Simulation summary

Calculations on CsCuTe in P-6m2 with PET-OMat-S (machine-learned potential) yield a formation enthalpy of -0.58 eV/atom.
Calculations on Pb₄HgSTe₄ in No. 160 with PBEsol yield a formation enthalpy of -0.32 eV/atom.
Calculations on NbWGe in No. 189 with HSE06 yield a DOS within ~0.2 eV of EF of 0.248 states/eV per atom.
Calculations on Mg3Ga2O6 in R3m (-2.4% biaxial strain in the (0001) plane) with HSE06 yield a calculated energy band gap of 4.61 eV.
With HSE06, we obtain for CoSn₂ in No. 140 (uniaxially strained by +1.5% along [110]) (remark: without LO-TO splitting) a highest-frequency Γ mode without LO–TO splitting of 234 1/cm.
Calculations on Sr₂ScBiO₆ in No. 148 (cell parameters taken from Ba₂ScBiO₆) with PBEsol yield a mean nearest-neighbour (NN) spacing of 2.208 Å and an average distance from the Sr site to its 12 nearest neighbors of 2.964 Å.
Calculations on Cu₂HgGeS₂Te₂ in No. 42 ((010) biaxial strain, ε = +0.8%) with PET-OMat-S (machine-learned potential) yield an atomic volume of 25.1 Å3/atom.
Calculations on HfZn3 in Pm-3m with r2SCAN yield a lowest zone-center optical phonon frequency (negative if imaginary) of 111.3 1/cm.
Calculations on YNbP₂ in No. 166 (cell parameters taken from YHfP₂) with HSE06 yield a DOS within ~0.2 eV of EF of 0.322 states/eV per atom and a Fermi-surface average of vF of 4.871 10⁵ m/s.
With HSE06, we obtain for ordered LuHf₀.₅Zr₀.₅NO₂ in No. 5 a calculated energy band gap of 3.65 eV.
Calculations on PtAu5 in C2/m (at 12 GPa) with PET-MAD-S 1.6 (machine-learned potential) yield an atomic volume of 16.1 Å3/atom.
Calculations on KAgZn₃S₄ in No. 8 with r2SCAN yield a calculated energy band gap of 1.62 eV.
With M08-SO, we obtain for ordered As₂Se₁.₅Te₁.₅ in No. 8 a calculated energy band gap of 2.37 eV. In experiments on As2Se1.5Te1.5 (alloy, amorphous), the optical gap is 0.94 eV (optical absorption edge).
Calculations on MgAlIn₂ in No. 119 ((001) biaxial strain, ε = -3%) with PBEsol (remark: without LO-TO splitting) yield a highest-frequency Γ mode without LO–TO splitting of 213 1/cm.
With r2SCAN, we obtain for YNiHgGe₂ in No. 119 ((001) biaxial strain, ε = +0.75%) an a-axis length of 4.169 Å, a cell length c of 10.77 Å, a mass per unit volume of 8.752 g/cm3, a mean nearest-neighbour (NN) spacing of 2.629 Å, a smallest first-neighbour distance of mercury of 2.558 Å and a longest Hg–X distance (X = first-shell neighbor) of 2.558 Å.
Calculations on Cs3VO2S2 in Imm2 with PET-OMat-S (machine-learned potential) yield a B0 of 11 GPa.
Calculations on Ti₂MoAu in No. 40 with PET-OMAD-S (machine-learned potential) yield a formation enthalpy of -0.27 eV/atom.
With PBEsol, we obtain for BaLaN₄ in No. 5 a formation enthalpy of -0.84 eV/atom.
Calculations on ordered MgS₀.₅Se₀.₅ in No. 115 ((100) biaxial strain, ε = +1.5%) with r2SCAN yield an atomic volume of 24.7 Å3/atom.
Calculations on Sr₂LuAsO₆ in No. 225 with r2SCAN yield a highest phonon frequency at q = 0 for the cell used in the calculation of 815.5 1/cm.
Calculations on RuNiCu₂Al₄ in No. 47 with MS2 yield an atomic volume of 12.6 Å3/atom.
Calculations on WRu3Si2 in P4/mmm with r2SCAN yield a DOS within ~0.4 eV of EF of 0.385 states/eV per atom.
With r2SCAN, we obtain for BaHfBi₂ in No. 166 (remark: without LO-TO splitting) a highest-frequency Γ mode without LO–TO splitting of 124 1/cm.
Calculations on Hf₂TiTe₆ in No. 164 ((0001) biaxial strain, ε = -1%) with r2SCAN+D3(BJ) yield an atomic volume of 29.0 Å3/atom.
With optB86b-vdW, we obtain for Mg3Zr4Al in P4/mmm a DOS within ~0.2 eV of EF of 0.785 states/eV per atom.
Calculations on NbV₂S₆ in No. 148 with r2SCAN+rVV10 yield a DOS within ~0.2 eV of EF of 0.488 states/eV per atom, a spin polarization ratio near the Fermi energy of 81.34 % and a largest local magnetic moment (spin contribution) of 1.354 Bohr magnetons.
Calculations on HfNbNi in No. 46 (cell parameters taken from TaNbNi) with HSE06 yield a DOS within ~0.2 eV of EF of 0.723 states/eV per atom.
With PBEsol, we obtain for KLaTi₂O₆ in No. 44 an atomic volume of 11.8 Å3/atom.
Calculations on Na₄AgCl₅ in No. 166 with r2SCAN yield a formation enthalpy of -1.80 eV/atom.
With PET-OMAD-S (machine-learned potential), we obtain for Ge8SnSi in Cm a Voigt–Reuss–Hill shear modulus of 35.33 GPa, a modulus of elasticity (Hill average) of 89.04 GPa, a highest phonon frequency at q = 0 for the cell used in the calculation of 372.6 1/cm, a mixing enthalpy with respect to C2/m Ge₄Si and C2/m Ge₄Sn of 7.130 meV atom⁻¹, a ν (Hill average) of 0.260 and a Vickers hardness (empirical model) of 5.334 GPa.
With HSE06, we obtain for HfCo4Pt in F-43m a net magnetization of 1.11 μ_B/atom.
Calculations on SnSi₅ in No. 44 with SCAN+rVV10 (remark: doubtful) yield an electron effective mass of 0.26 m_e.